Simulation summary

LDA on r2SCAN+rVV10 geometries run on a free-standing (001) film of 6 cation layers cut from polar orthorhombic (Pca21) ZrO2, polar axis c, with 3 H2O taken up on each face per 27 Å² cell, faces named by its polarization as cut (remark: not checked against measurements; the film left that phase as it relaxed, and what it became depends on the search; some molecules are loosely bound and turn easily; sensitive to the arrangement of H) finished: E_vac(P+ face) − E_vac(P− face) = 0.85 eV
HSE06 on r2SCAN+rVV10 geometries run on unsupported (011) nanosheet comprising 8 cationic layers of orthorhombic Pca21-HfO₂, spontaneous polarization along c, positive termination gains 2 F⁻ and negative termination has 2 O swapped for F, both per 37 Å² (remark: not checked against measurements; it may have no barrier to the lower form; only metastable) finished: E_vac(P+ face) − E_vac(P− face) = 0.40 eV